Simulation summary

intermetallic Mg₂Rh in P6̄2m, no. 189
functional: BEEF-vdW
mean density of states in a window of roughly ±0.4 eV centred on E_F: 0.344 states/eV per atom

intermetallic Mg₂La₃In in C2/m, no. 12, Cd substituting for In (CdIn), 1 in every 4 substituted
functional: PBEsol
mean density of states in a window of roughly ±0.4 eV centred on E_F: 0.972 states/eV per atom

intermetallic YRhBi₂ in P4/nmm, no. 129, neutral vacant Y site (VY), 32 atoms per supercell
functional: r2SCAN
mean density of states in a window of roughly ±0.4 eV centred on E_F: 0.627 states/eV per atom

ordered Sn₀.₅Ge₀.₅ in Cm, no. 8, neutral vacant Sn site (VSn) (next to 3 Ge and 1 Sn), 36 atoms per supercell
functional: BEEF-vdW
remark: doubtful: a label or description may not fit the structure that was computed
mean density of states in a window of roughly ±0.4 eV centred on E_F: 0.237 states/eV per atom

La₆PSb₅ in C2/m, no. 12
functional: r2SCAN
mean density of states in a window of roughly ±0.4 eV centred on E_F: 0.126 states/eV per atom

intermetallic ZrNi₈Zn₃ in P3m1, no. 156, neutral vacant Zn site (VZn) (next to 12 Ni and 4 Zn), 36 atoms per supercell
functional: TASK
mean density of states in a window of roughly ±0.4 eV centred on E_F: 0.989 states/eV per atom

intermetallic MgTiPtPd in F4̄3m, no. 216
functional: r2SCAN
mean density of states in a window of roughly ±0.4 eV centred on E_F: 0.721 states/eV per atom

SrPdZnGe₂ (strontium palladium zinc germanide) in I4̄m2, no. 119, In substituting for Pd (InPd), 1 in every 5 substituted
functional: PBEsol
mean density of states in a window of roughly ±0.4 eV centred on E_F: 0.296 states/eV per atom